First-principles data

Crystal	Symmetry	System	Theory	Remark	Result
aluminum	Fm-3m	randomly distributed substitutional As on Al sites, N_defects/N_sites = 12.0/100	PBEsol	-	root-mean-square displacement of the atoms from their lattice sites 0.14 Å; largest principal strain against the perfect crystal at equal volume (in any cell, uncertain by up to 2 points) 2.2 %
interstitial H near the interface of SiO2 on Ge(001)	-	2.4 Å into the amorphous SiO2 from interface 2, bonded to 1 O at charge +1, bonded to 1 H at charge -1	TASK	one site in one model; shallow levels aren't counted; the defect moves or rebonds away from this site	stable charge across the gap of Ge -1 e
amorphous mixed oxide of indium, gallium and zinc in the atomic proportions 1:4:1	-	O atom (bonded to 3 Ga and 1 Zn; to 2 Ga and 1 Zn without the defect; 3.43 Å from the defect) at interstitial H (charge -1; as a hydroxyl; nearest metals Ga at 2.4 Å, Ga at 2.5 Å, Ga at 2.6 Å, Ga at 3.0 Å and In at 3.1 Å)	r2SCAN	not checked against measurements; a learned potential made the glass; metals trap two of the electrons, and in HSE06 such forms are almost never as stable as charge +1; without the cell's charged background, about 0.2 eV higher per unit of positive charge; with the core hole its sign may differ	initial-state O 1s binding-energy shift (relative to its element's mean in the defect-free film) -0.03 eV; initial-state O 1s binding-energy shift (relative to the same atom without the defect) 0.28 eV
La-doped rocksalt ZnO with La on 4.17% of cation sites and charge-compensating cation vacancies on 2.08%	-	unstressed, disorder represented by a single Zn45La2O48 quasirandom cell	r2SCAN	the same calculation in r2SCAN+rVV10 missed its lab check	energy relative to the wurtzite phase 197.0 meV per formula unit
amorphous Ga-Zn oxide (Ga:Zn = 1:5)	-	O atom (neighbours Ga at 1.94 Å (which has 3 O), Zn at 1.99 Å (4 O), Zn at 2.04 Å (4 O), Zn at 2.05 Å (4 O); 3.47 Å from the defect) at an O vacancy holding one H (charge -1; as H on metal; the missing O was bonded to 1 Ga and 3 Zn; nearest metals Ga at 1.6 Å, Zn at 1.7 Å, Zn at 2.1 Å, Zn at 2.2 Å and Zn at 3.0 Å)	r2SCAN	such values missed their lab check; a learned potential made the glass; it may ionize in a larger cell; metals trap two of the electrons, and in HSE06 such forms are almost never as stable as charge +1	quadrupole coupling C_Q of ¹⁷O 1.79 MHz; field-gradient asymmetry η 0.17
(Be, Si)-codoped w-GaN with Be on 8.33% and Si on 8.33% of cation sites	-	zero external stress, single Ga40Be4Si4N48 SQS cell, concerted ferroelectric switching via layered hexagonal geometry	LDA	the same calculation in r2SCAN+rVV10 missed its lab check; real films switch at far lower fields	intrinsic coercive field from the path's steepest slope (forward) 38.0 MV/cm; intrinsic coercive field from the path's steepest slope (backward) 37.6 MV/cm
cubic dysprosium oxide	-	Ru in an interstitial position	r²SCAN with HSE06 band edges	a lower state may be missing; a charge may not be stable; the carriers may be the host's own; a further charge may be stable	highest stable charge 5 e
ditungsten carbide	P-31m	chlorine trapped by the carbon vacancy, lowest-energy V_C site, Cl coordination: 6 W + 7 C, incl. E_f(V_C), μ_Cl from Cl2(g), μ_C from pure C	r2SCAN	not checked against measurements	solution energy (without zero-point energy) 4.38 eV; solution energy (with zero-point energy) 4.42 eV
surface reaction CH3OH_ads → CH3O_ads + H_ads on Mo(110) with 10.7 × 10¹⁴ cm⁻² of preadsorbed O	-	lateral cell area: 1.12 nm²	harmonic transition-state theory on optB88-vdW//rev-vdW-DF2	the same calculation in rev-vdW-DF2 missed its lab check on clean surfaces' barriers; the layer rearranges into a lower form than its reference; the layer has a lower arrangement that the search missed	log10 of the backward rate constant in s⁻¹ (300 °C, per site at unit coverages) -3.4
chlorine transfer to the surface (TaCl5* → TaCl4* + Cl*) on Si-terminated TaSi2(10-12) with an initial Si adatom density of 11.8 nm⁻²	-	lateral cell area: 1.53 nm²	harmonic transition-state theory on optB88-vdW//rev-vdW-DF2	the same calculation in rev-vdW-DF2 missed its lab check on clean surfaces' barriers; may be too fast, as any rise to the separated fragments isn't counted	log10 of the reaction probability per collision from the gas (300 °C) 0.0
hydrogenated amorphous Si network (H12Si108) in which 10% of the atoms are H	-	reaction Si-H + NH3 → Si-NH2 + H2 of one molecule with one Si-H bond, at one representative 1.5 Å bond, attacked Si with bond lengths Si–H 1.50 Å and Si–Si 2.30, 2.32 and 2.32 Å, leaving H bonded to 1 Si	r²SCAN+rVV10	a learned potential made the glass; some cells of the glass have a lower form	zero-point correction to the reaction energy (from the free gas and the empty glass, with the by-product removed to the gas) -0.17 eV
bare (110)-oriented tantalum surface	-	ordered monolayer of the carboxylic acid C3H6O2 (R-COOH → RCOO* + ½ H2, R = ethyl), 5.21 molecules/nm², 2 per cell	rev-vdW-DF2	this kind of calculation missed its lab check; a carboxylate has bent over, and binds through its carbon too	monolayer thickness (from the uncoated surface's top atom to the molecules', not counting H) 4.4 Å
Ni3Si	Pm-3m	La migration by the vacancy mechanism, on Ni's site, paired with a vacancy of Ni, rich limits set by the pure elements or spontaneous vacancies, ignoring other compounds	optB86b-vdW on r²SCAN geometries	the same calculation in r2SCAN missed its lab check; an upper bound; diffusion in real samples may be far faster	activation energy of diffusion with equilibrium vacancies (Ni-rich) 1.80 eV; activation energy of diffusion with equilibrium vacancies (Si-rich) 1.20 eV
pristine (001) facet of monoclinic-phase HfO2	-	ordered monolayer of the sulfonic acid C10H5F17O3S (R-SO3H → RSO3* + H*, R = 1H,1H,2H,2H-perfluorodecyl, H* on a surface anion), 1.9 molecules/nm², 1 per cell	r²SCAN+rVV10 on rev-vdW-DF2 geometries	not checked against measurements; the surface may rebuild to a lower form; includes a rearrangement of the surface	reaction energy per molecule (from the uncoated surface and the gas, negative if favourable) -4.35 eV
anatase (titanium dioxide)	-	Al substituting for Ti, net spin moment: 1 μB for charge 0, 0 μB for charge -1	HISS	the same atoms are lower as another defect; the carrier changes its orbital on the way; such barriers missed their lab check, and real ones can be far lower	classical capture barrier from the configuration-coordinate curves (electron capture at charge 0) 0.29 eV; Marcus capture barrier (electron capture at charge 0) 0.32 eV
isolated O atom on unsupported monolayer WSe2 (1H phase) with one upper-surface Se vacancy	-	-	RPBE-D3(0) on r²SCAN+rVV10 geometries	r2SCAN+rVV10 missed the one such barrier measured; a lower site may be missing; the highest hop lies on one face, not in the crossing; partly strain, at r2SCAN+rVV10's lattice constant	barrier to pass through the sheet from where it lands (from above) 5.96 eV; barrier to pass through the sheet from where it lands (from below) 1.37 eV
diamond cubic silicon	Fd-3m	Zn substitutional adjacent to Co in an interstitial position, charge -1, spin 1, about C3v symmetry, nucleus: Zn with 4 Si at 2.30 to 2.43 Å and 1 Co at 2.40 Å, part of the defect, 2.4 Å from the atom with the most spin	HSE06	the isotropic part lacks core polarization	isotropic ⁶⁷Zn hyperfine coupling a -2.22 MHz; axial ⁶⁷Zn hyperfine coupling b (A∥ = a + 2b) -0.96 MHz
O vacancy plus F close to the interface between orthorhombic-phase Hf0.5Zr0.5O2(100) and amorphous SiO2	-	3.0 Å from interface 1, on the orthorhombic Hf0.5Zr0.5O2 side	HSE06	one site in one model; shallow levels aren't counted	stable charge across the gap of orthorhombic Hf0.5Zr0.5O2 1 e
lateral Zn diffusion within the coincidence-lattice interface of Ir(111) on Ti-terminated TiN(111)	-	periodic interface cell with 16:13 surface cells, 13.9° between the lattices, TiN strain 0.8% × 0.8%	r2SCAN	this method missed its lab check; an idealized interface	energy of the substitutional Zn above the most stable state of Zn there 0.00 eV
A-lanthanum oxide	-	Hf substituting for La adjacent to Zr substituting for La, charge 0, on the O site with 4 La at 2.37 to 2.45 Å, atom: Hf with 6 O at 2.08 to 2.17 Å, part of the defect	HSE06 ΔSCF on r²SCAN geometries	such values missed their lab check, which had only other elements; the frozen core may make Hf's shifts 10 to 20% too large	core-level Hf 4f binding-energy shift (relative to Hf on La's site at charge +1) -0.45 eV
amorphous mixed oxide of indium, gallium and zinc in the atomic proportions 3:2:1	-	O atom (bonded to 2 In and 1 Ga; 3.09 Å from the defect) at an O vacancy holding one H (charge -1; as H on metal; the missing O was bonded to 2 In and 2 Ga; nearest metals Ga at 1.7 Å, Ga at 1.9 Å, In at 2.9 Å, In at 3.4 Å and In at 3.4 Å)	r2SCAN	not checked against measurements; a learned potential made the glass; it may ionize in a larger cell; metals trap two of the electrons, and in HSE06 such forms are almost never as stable as charge +1; includes a lasting rearrangement of the glass; without the cell's charged background, about 0.2 eV higher per unit of positive charge; with the core hole its sign may differ	initial-state O 1s binding-energy shift (relative to its element's mean in the defect-free film) -0.31 eV; initial-state O 1s binding-energy shift (relative to the same atom without the defect) 0.61 eV
corundum (alumina)	-	Mo in an interstitial position, net spin moment: 2 μB for charge +4, 3 μB for charge +3	HISS	the same atoms are lower as another defect; an unsure charge correction; such values missed their lab check	relaxation energy (charge +4, from the geometry of charge +3) 1.20 eV; Huang Rhys factor (charge +4, from the geometry of charge +3) 13; effective phonon energy (charge +4, along the +4/+3 configuration coordinate) 83 meV; relaxation energy (charge +3, from the geometry of charge +4) 1.24 eV; Huang Rhys factor (charge +3, from the geometry of charge +4) 14; effective phonon energy (charge +3, along the +4/+3 configuration coordinate) 83 meV
a free-standing (100) film of 7 cation layers cut from rock salt (Fm-3m) MgO	-	3×3 cell, bare, doped with 1 Ba for Mg per 79 Å² cell, dopants in the middle layers	r²SCAN+rVV10	not checked against measurements	mean change on doping in the bond vectors of cation layer 1 (counted from the surface, mean of both faces) 0.01 Å; mean change on doping in the bond vectors of cation layer 2 (counted from the surface, mean of both faces) 0.03 Å; mean change on doping in the bond vectors of cation layer 3 (counted from the surface, mean of both faces) 0.07 Å; mean change on doping in the bond vectors of cation layer 4 (counted from the surface, mean of both faces) 0.13 Å
otherwise H-covered 4H-SiC(11-20)	-	reaction Si2H6(g) → SiH3* + SiH3* (dissociative adsorption; SiH3 goes to the Si atom and SiH3 to the C atom) at two bonded surface atoms (bare Si and bare C), 1.07 nm² cell	r²SCAN+rVV10	-	zero-point correction to the adsorption energy before reaction 0.05 eV; zero-point correction to the reaction energy (from the separated reactants to the product) 0.15 eV